Simulation summary

anatase TiO2 (I41/amd), vanadium (V, which isn't a vacancy) on Ti's site, charge +2, spin 1/2, about C1 symmetry, nucleus: Ti with 6 O at 1.84 to 2.07 Å, 2.07 Å from the atom with the most spin | DD-PBE0 on HSE06 geometries (remark: not checked against measurements; a lower, rearranged state exists) | CQ(⁴⁷Ti): 20.7 MHz